Compound & System & Method & Remark & E_bind (energy cost of separating the pair) for n-type limit, EF = Ec [eV] \\
\hline
2H-MoS2 & molybdenum vacancy adjacent to selenium incorporated on the sulfur sublattice (V(Mo)–Se(S)) & HSE06 & Se_S–v_Mo(-3) may not be converged; v_Mo(-3) may not be converged & 0.15 \\